Simulation summary

| compound | symmetry | theory | result |
|---|---|---|---|
| Hf2TaNbGe2 | Immm | r²SCAN | C11 215 GPa; C12 171 GPa; C13 90.8 GPa; C22 211 GPa; C23 96.8 GPa; C33 327 GPa |
| AgLaSe4Sn2 | P2/m | r²SCAN+rVV10 | Pugh's ratio B/G 2.53; longitudinal elastic wave velocity (v_l) 3.77 km/s; shear wave velocity 1.92 km/s; average speed of sound 2.15 km/s; T_D 214 K; minimum lattice thermal conductivity 0.47 W/m-K |
| Cu2PdPtSc4 | R-3m | r²SCAN | bare plasma frequency ω_pl 5.15 eV; square root of the mean-square Fermi velocity 5.20 ×10⁵ m/s; ρλ 9.99 ×10⁻¹⁶ Ω m²; smallest principal plasma frequency 5.14 eV; ω_p,max 5.16 eV; ρλ product along the best axis 9.91 ×10⁻¹⁶ Ω m² |
| CaF6Zn2 | C2/m | r²SCAN | electric field gradient V_zz at Ca 3.54 ×10²¹ V/m²; η of the EFG at Ca 0.33; absolute value of eQV_zz/h at the calcium nucleus 3.49 MHz; Ca NQR frequency ν_NQR (highest line) 0.739 MHz; electric field gradient V_zz at Zn -2.31 ×10²¹ V/m²; η of the EFG at Zn 0.97 |